| crystal | space group | system | method | result |
|---|---|---|---|---|
| Y5Zn | P4/mmm | (110) surface, 5.0 Å film | GGA-PBEsol | average distance from each atom to its closest neighbor 3.109 Å; film thickness measured between the outermost atomic centers 2.333 Å; minimum interatomic distance 2.883 Å |
| Sc2S3 | Fddd | Br atom occupying a S lattice site (Br_S) (site 2 of 2), 1 in 24 | PET-OMat-S+D3(BJ) (machine-learned potential) | substitutional energy 0.00 eV |
| Mg4La2PtAg | Amm2 | - | r2SCAN+D3(BJ) | density of states within about 0.2 eV of the Fermi energy 0.505 states/eV per atom |
| AuCoO2 | R-3m | neutral Co vacancy, 28-atom cell, from the pure elements | GGA-PBEsol | formation energy 2.79 eV |